Computed values

Within PET-MAD-S 1.6 (machine-learned potential), the (001) SrMg₄Ag₂ surface (P4₂/mnm, #136) (6.8-Å-thick slab) is found to have a surface energy of 0.83 J m⁻².
The (001) surface of BaZnCl4 (Pbcn) (10.2 Å film) was studied in DFT-PBEsol, where its surface energy equals 0.18 J m⁻².
The (110) surface of Ba3Pd2Zn4 (C2/m) (8.3 Å film) was studied in DFT-HSE06 (remark: doubtful: it includes the strain energy of another functional's geometry), where its surface energy equals 0.62 J m⁻².
The (11-20) surface of BaLaAu4 (P6/mmm) (7.1 Å film) was studied in MACE-MPA-0 (machine-learned potential), where its surface energy equals 0.65 J m⁻².
the (100) MgZr₂As₂ surface (P4/mbm, #127) (14.6-Å-thick slab) was studied in DFT-HSE06 (remark: doubtful: it includes the strain energy of another functional's geometry), where its surface energy equals 1.64 J m⁻².
the (100) CsGaBr₄ surface (Pnma, #62) (12.2-Å-thick slab) was studied in AM05, where its surface energy equals 0.04 J m⁻².
the (112̄0) Hf₂TaC₂N surface (P3m1, #156) (9.6-Å-thick slab) was studied in optB88-vdW (remark: doubtful: it includes the strain energy of another functional's geometry), where its surface energy equals 3.45 J m⁻².
Within DFT-r2SCAN, the (001) Cu₄ZrS₄ surface (I4̄2m, #121) (10.7-Å-thick slab) is found to have a surface energy of 0.23 J m⁻².